Computed values

crystal  space group  system  theory  remark  result
MeOH adsorbed on α-cristobalite SiO2(101) with 4.9 F per nm²  -  coverage 0.61 per nm², intact  r2SCAN+rVV10  -  substrate deformation energy E_def,sub 0.07 eV; deformation energy of the adsorbate 0.00 eV; E_int between the deformed adsorbate and surface -0.51 eV; dispersion component of the adsorption energy from the nonlocal correlation functional -0.15 eV; zero-point vibrational energy difference upon adsorption 0.04 eV; highest adsorbate harmonic frequency 3802 cm-1
amorphous InGaZnO4  -  In atom (bonded to 6 O; 3.23 Å from the defect) at an O vacancy holding one H (charge -1; as H on metal; the missing O was bonded to 2 Ga and 1 Zn; nearest metals In at 2.0 Å, In at 2.1 Å, In at 2.4 Å, Ga at 2.8 Å and Ga at 3.5 Å)  r²SCAN  not checked against measurements; a learned potential made the glass; it may ionize in a larger cell; metals trap two of the electrons, and in HSE06 such forms are almost never as stable as charge +1; without the cell's charged background, about 0.2 eV higher per unit of positive charge; with the core hole its sign may differ  In 1s BE shift (initial state only) vs. mean In BE of the defect-free film -0.41 eV; initial-state In 1s core-level binding energy shift relative to the same atom in the defect-free structure -0.20 eV
bare Ru(0001) surface  -  reaction Hf(MeCp)2Me(OMe) → C14H19HfO* + H* (by C-H scission; Hf(MeCp)2Me(OMe) = methoxo(methyl)bis(methylcyclopentadienyl)hafnium) at a full inhibitor layer of (dimethylamino)trimethylsilane (bound by SiMe3(NMe2) → SiC5H14N* + ½ H2; 1.9 per nm²), 1.57 nm² cell, gas at 10 Pa  transition-state theory on rev-vdW-DF2//r2SCAN+rVV10  not checked against measurements; an unconfirmed saddle; the inhibitors move aside, over an unknown barrier; with estimated vibrations  Arrhenius activation energy E_a with the adsorbed state as initial state, T = 250 °C 0.72 eV; decadic logarithm of the rate coefficient in s⁻¹ for reaction out of the adsorbed state at 250 °C 3.5; log k_b (base 10, backward reaction, s⁻¹) at 250 °C 10.0; log10 γ (γ = reaction probability per collision) at 250 °C -10.8
monoclinic HfO2  P21/c  interstitial C, net spin 1 μB at charge -1 and 0 μB at charge -2, in a metastable form at charge -1  DD-r2SCAN  one charge is never the lowest (negative U); the host also self-traps holes; such values missed their lab check  vertical emission energy for radiative capture of a hole by the defect in charge state -2 2.73 eV; vertical photoionization energy for hole emission from charge state -1 5.11 eV